DFT results

| Formula | Space group | Case | Theory | Work function [eV] |
|---|---|---|---|---|
| FeSb$_2$ | Pnnm, #58 | (010) surface plane | DFT (r2SCAN) | 4.81 |
| Sc$_4$Zr$_2$Tc$_3$Al$_3$ | P$\bar{3}$m1, #164 | (10$\bar{1}$0) surface plane | DFT (r2SCAN) | 3.57 |
| Nb2Ni | I4/mcm | (103) surface, no spin | DFT (r2SCAN) | 4.01 |
| Zr$_6$ON$_2$ | Pnnm, #58 | (112) surface plane | DFT (r2SCAN) | 3.37 |
| Zr$_2$Co$_6$B | Fm$\bar{3}$m, #225 | (311) surface plane | DFT (r2SCAN) | 3.98 |
| GeMo$_4$Se$_8$ | F$\bar{4}$3m, #216 | (100) surface plane | r²SCAN+rVV10 | 4.73 |
| ScHfC2 | R-3m | (10-14) surface | DFT (r2SCAN) | 4.38 |
| Nb$_3$W | Cmme, #67 | (010) surface plane | DFT (r2SCAN) | 4.60 |
| Pb$_3$Re$_3$O$_{11}$ | Pn$\bar{3}$, #201 | (111) surface plane | DFT (r2SCAN) | 5.44 |
| YNbB$_4$ | P6/mmm, #191 | (10$\bar{1}$3) surface plane | DFT (r2SCAN) | 3.11 |
| Pb$_4$Bi$_3$ | P6$_3$/m, #176 | (10$\bar{1}$1) surface plane | r²SCAN+rVV10 | 3.91 |
| CaAl$_3$ | P6$_3$/mmc, #194 | (11$\bar{2}$4) surface plane | DFT (r2SCAN) | 3.58 |
| Rh2Si | P-62m | (30-32) surface | DFT (r2SCAN) | 4.57 |
| Ti$_4$Ta$_2$C$_5$ | C2/m, #12 | (131) surface plane | DFT (r2SCAN) | 3.86 |
| cubic SrVO$_3$ | - | (110) surface plane | DFT (r2SCAN) | 4.12 |
| Ca$_2$YC$_6$ | C2/m, #12 | (10$\bar{1}$) surface plane | DFT (r2SCAN) | 3.30 |
| Mg$_5$In$_2$Ga | I4/mcm, #140 | (301) surface plane | DFT (r2SCAN) | 3.81 |
| WRuP | Pnma, #62 | (112) surface plane | DFT (r2SCAN) | 4.45 |
| B2 CoGa | Pm$\bar{3}$m, #221 | (221) surface plane | DFT (r2SCAN) | 4.60 |
| LiZrSe$_2$ | P$\bar{3}$m1, #164 | (10$\bar{1}$2) surface plane | DFT (r2SCAN) | 3.65 |
| Sc$_2$TaB$_6$ | P6/mmm, #191 | (10$\bar{1}$0) surface plane | DFT (r2SCAN) | 3.81 |
| Mg$_3$GeN | Pm$\bar{3}$m, #221 | (210) surface plane | DFT (r2SCAN) | 3.92 |
| Nb19Ge5 | P2/m | (10-1) surface | DFT (r2SCAN) | 4.15 |
| InZr2Se4 | P2/m | (001) surface | r²SCAN+rVV10 | 3.90 |